formula  case  functional  mean Ce–O_sulfuryl distance [Å]  mean Ce–O(water) bond distance [Å]  H-bond count with outer waters (solute as donor)  number of hydrogen bonds donated to the solute by outer-shell water molecules
[Ce(HSO4)(H2O)7]³⁺ complex in water  dodecahedral, singlet, ligand bound by 1 sulfuryl O, protonated at sulfuryl O; ligand, in any protonation state: sulfate  B3LYP-D4/C-PCM with 12 explicit outer waters  2.341  2.413  13  0.00